Calculated properties

Formula & Case & Method & Binding energy of the complex (Zn_Si′ + Na_i• ⇌ (Zn_Si-Na_i)×, positive if bound) [eV] & Binding energy of the complex (Zn_Si′′ + Na_i• ⇌ (Zn_Si-Na_i)′, positive if bound) [eV] \\
\hline
Si-I & Zn–Na defect pair (Zn_Si–Na_i) & hybrid DFT (HSE06) & 0.83 & 1.17 \\